Calculated properties

According to PBEsol, an Ag–vacancy defect pair (Ag_Cu–V_Cu) in Cu (copper) (space group Fm-3m, cubic) (in the lowest form on its migration path) (remark: this method missed its lab check) has a lowest eigenvalue of the elastic dipole tensor (positive for lattice expansion) of 0.3 eV, an intermediate principal elastic dipole component (sign convention: positive = expansive) of 2.1 eV and a largest eigenvalue of the defect force-dipole tensor (positive when the defect expands the lattice) of 2.7 eV.